{"compound": "tetragonal V₃Cr₂Ru", "space_group": "P4/mmm, No. 123", "system": "(101) slab, slab thickness = 8.3 Å", "method": "DFT (PBEsol)", "density of states within about 0.2 eV of the Fermi level [states/eV per atom]": 0.918}
{"compound": "monoclinic HfPd₂Au₆", "space_group": "C2/m, No. 12", "method": "DFT (PBEsol)", "density of states within about 0.2 eV of the Fermi level [states/eV per atom]": 0.338}
{"compound": "orthorhombic InBi", "space_group": "Pmmn, No. 59", "method": "DFT (r2SCAN)", "density of states within about 0.2 eV of the Fermi level [states/eV per atom]": 0.428, "mean Fermi velocity [10⁵ m/s]": 11.04}
{"compound": "RhCu₅", "system": "(010) slab, approximately 7 Å thick, with Pt on the outermost Cu sites", "method": "HSE12s", "density of states within about 0.2 eV of the Fermi level [states/eV per atom]": 0.521}
{"compound": "rhombohedral Y₄Ir₂Pd", "space_group": "R-3m, No. 166", "system": "(0001) slab, slab thickness = 15.6 Å", "method": "rMS-RPBEl", "density of states within about 0.2 eV of the Fermi level [states/eV per atom]": 0.573}
{"compound": "Ba2Mg3Pt2", "space_group": "C2/m", "method": "DFT (PBEsol)", "density of states within about 0.2 eV of the Fermi level [states/eV per atom]": 0.471}
{"compound": "rhombohedral SrIrZn₂", "space_group": "R-3m, No. 166", "system": "(11-20) slab, slab thickness = 6.4 Å", "method": "DFT (r2SCAN)", "density of states within about 0.2 eV of the Fermi level [states/eV per atom]": 0.387}
{"compound": "tetragonal ScHfP₂", "space_group": "I4₁/amd, No. 141", "system": "(110) slab, slab thickness = 3.7 Å", "method": "DFT (PBEsol)", "remark": "doubtful", "density of states within about 0.2 eV of the Fermi level [states/eV per atom]": 0.494}